Computed values

[DFT (PBEsol)] monoclinic AlGa3N4 (space group Cm): density = 5.445 g/cm³, mean distance to the closest neighbouring atom = 1.919 Å